B3LYP-D4/C-PCM with no outer waters run on [Ce(C2H4NO2)(OH)(H2O)5]⁺(aq), distorted dodecahedral, doublet, ligand bound by 1 amine N and 1 carboxyl O; ligand, in any protonation state: glycinate finished: Ce–O_carboxyl bond distance = 2.464 Å, Ce–N_amine bond distance = 2.683 Å, Ce–OH bond length = 2.260 Å, shortest cerium–water bond length = 2.611 Å, d_max(Ce–OH2) = 2.698 Å
B3LYP-D4/C-PCM with no outer waters run on aqueous [Ce(C2H4O2)(OH)(H2O)7]³⁺, capped square antiprismatic, singlet, ligand bound by 1 carboxyl O, protonated at carboxyl O; ligand, in any protonation state: acetate finished: Ce–O_carboxyl bond distance = 2.453 Å, Ce–OH bond length = 2.055 Å, shortest cerium–water bond length = 2.496 Å, d_max(Ce–OH2) = 2.564 Å
B3LYP-D4/C-PCM with no outer waters run on [Ce(C3H2O4)(OH)(H2O)6](aq), dodecahedral, doublet, ligand bound by 1 carboxyl O; ligand, in any protonation state: malonate finished: Ce–O_carboxyl bond distance = 2.425 Å, Ce–OH bond length = 2.256 Å, shortest cerium–water bond length = 2.626 Å, d_max(Ce–OH2) = 2.702 Å